RPBE//r2SCAN+rVV10 gives the etch step (*Si)SiCl3 + *Ge-Cl → *Si-*Ge + SiCl4(g), where the two that stay were already bonded before the step (SiCl4 leaving, with a neighbour's Cl; once the site has reacted with 2 HCl) on Si0.5Ge0.5(100)-(2×1) with one Cl per dimer atom (1.22 nm² supercell) (remark: not checked against measurements; includes the strain of a crowded layer; one random arrangement of the alloy) a ΔE_rxn (to adsorbed products) of -0.84 eV.
r2SCAN+rVV10//rev-vdW-DF2 predicts that scission of surface-bound MoO(C2H5)Cl3 into surface-bound MoOCl3 and C2H5 on Mo(110) (remark: this method puts whole depositions too far uphill) has a ΔE_rxn (species adsorbed separately) of -1.38 eV.
rev-vdW-DF2 gives cyclo[C(C(CH)(CH3))CHCHC(CH3)CHCH](ads) → cyclo[C(C(CH)(CH3))CHCHC(CH2)CHCH](ads) + H(ads) on Ru(10-11) (remark: not checked against measurements) a ΔE_rxn (species adsorbed separately) of -0.56 eV.
RPBE//rev-vdW-DF2 predicts that the reaction Al(C2H5)2(Cp)* → Al(C2H5)2* + (Cp)* on Al/Ni-terminated NiAl(110) (remark: this method puts whole depositions too far uphill) has a ΔE_rxn (species adsorbed separately) of -0.47 eV.